1. KHgSb [P63/mmc], electrons: HSE06+SOC absolute Seebeck coefficient S(T = 600 K) at doping level N = 1e+18 cm⁻³ -200 μV/K, absolute Seebeck coefficient S(T = 600 K) at doping level N = 1e+19 cm⁻³ -206 μV/K, absolute Seebeck coefficient S(T = 600 K) at doping level N = 1e+20 cm⁻³ -76 μV/K
2. CuGaSnSe4 [I-4], holes: r²SCAN+SOC (remark: The undoped crystal's own electrons and holes change the coefficient by 10 μV/K or more up to 10¹⁹ per cm³ at 900 K, and the second set's often at heavier doping and lower temperature too. Those values hang on the gap, and on giving electrons and holes the same relaxation time. r2SCAN usually makes a gap too narrow. HSE06 gives these bands a gap of 1.31 eV) absolute Seebeck coefficient S(T = 600 K) at doping level N = 1e+18 cm⁻³ 681 μV/K, absolute Seebeck coefficient S(T = 600 K) at doping level N = 1e+19 cm⁻³ 489 μV/K, absolute Seebeck coefficient S(T = 600 K) at doping level N = 1e+20 cm⁻³ 298 μV/K, absolute Seebeck coefficient S(T = 600 K) at doping level N = 1e+21 cm⁻³ 139 μV/K
3. RbBa4Sb3O [I4/mcm], hole-type charge carriers: r²SCAN+SOC (remark: The undoped crystal's own electrons and holes change the coefficient by 10 μV/K or more up to 10¹⁸ per cm³ at 900 K, and the second set's often at heavier doping and lower temperature too. Those values hang on the gap, and on giving electrons and holes the same relaxation time. r2SCAN usually makes a gap too narrow. HSE06 gives these bands a gap of 1.51 eV) absolute Seebeck coefficient S(T = 600 K) at doping level N = 1e+18 cm⁻³ 669 μV/K, absolute Seebeck coefficient S(T = 600 K) at doping level N = 1e+19 cm⁻³ 471 μV/K, absolute Seebeck coefficient S(T = 600 K) at doping level N = 1e+20 cm⁻³ 276 μV/K, absolute Seebeck coefficient S(T = 600 K) at doping level N = 1e+21 cm⁻³ 97 μV/K
4. Na3In(PO4)2 [C2/m], electron carriers: r²SCAN+SOC absolute Seebeck coefficient S(T = 600 K) at doping level N = 1e+18 cm⁻³ -503 μV/K, absolute Seebeck coefficient S(T = 600 K) at doping level N = 1e+19 cm⁻³ -307 μV/K, absolute Seebeck coefficient S(T = 600 K) at doping level N = 1e+20 cm⁻³ -132 μV/K